DFT results

- RbClF2 in C2/m: DFT-r2SCAN lowest optical phonon at the zone centre (negative if imaginary) 85.12 cm⁻¹, mean electronic relative permittivity 2.098, long-wavelength refractive index (mean over directions) 1.448
- Ni5Cu in P4/mmm: DFT-PBEsol lowest optical phonon at the zone centre (negative if imaginary) 110.3 cm⁻¹
- TaPt5 in Cmmm: DFT-HSE06 lowest optical phonon at the zone centre (negative if imaginary) 94.41 cm⁻¹
- VRuCoSi3 in R3m, P = 6 GPa: SevenNet-l3i5 (machine-learned potential) lowest optical phonon at the zone centre (negative if imaginary) 73.62 cm⁻¹
- CoNi3Cu2Sn2 in Fmmm: DFT-HSE06 lowest optical phonon at the zone centre (negative if imaginary) 69.56 cm⁻¹
- ordered Ga1.5Al0.5NP in Cm: PET-OMat-S+D3(BJ) (machine-learned potential) lowest optical phonon at the zone centre (negative if imaginary) 80.95 cm⁻¹
- Ta4NiIr7 in C2/m, (001)-plane biaxial strain: +1%: DFT-PBEsol lowest optical phonon at the zone centre (negative if imaginary) 64.74 cm⁻¹
- AuCuSb2 in Amm2: PET-OMat-S (machine-learned potential) lowest optical phonon at the zone centre (negative if imaginary) 50.77 cm⁻¹
- ordered Sc0.5Al0.5YN2 in P2/m: DFT-PBEsol lowest optical phonon at the zone centre (negative if imaginary) 49.46 cm⁻¹
- ordered ZrS1.5Se0.5 in P-3m1: rVV10 lowest optical phonon at the zone centre (negative if imaginary) 61.39 cm⁻¹
- Rb4CdP2 in R-3m: optB88-vdW lowest optical phonon at the zone centre (negative if imaginary) 37.83 cm⁻¹
- VRuCo2 in P4/mmm: DFT-PBEsol lowest optical phonon at the zone centre (negative if imaginary) 176.5 cm⁻¹
- ordered Sn0.5Ge0.2Si0.3 in R3m: DFT-PBEsol lowest optical phonon at the zone centre (negative if imaginary) 27.09 cm⁻¹
- Mg3GeSe4 in I-42m: DFT-r2SCAN lowest optical phonon at the zone centre (negative if imaginary) 58.82 cm⁻¹, mean electronic relative permittivity 5.561, long-wavelength refractive index (mean over directions) 2.358, birefringence (extraordinary less ordinary index) -0.061
- ordered Ba0.5Ca0.5AgAs in P-3m1: DFT-r2SCAN lowest optical phonon at the zone centre (negative if imaginary) 42.46 cm⁻¹
- trigonal Se in P3121, -0.75% axial strain in the [1-100] direction: r²SCAN+D3(BJ) (remark: doubtful: it relaxed to a cell whose proportions differ from the given one's by over 8%) lowest optical phonon at the zone centre (negative if imaginary) 107.1 cm⁻¹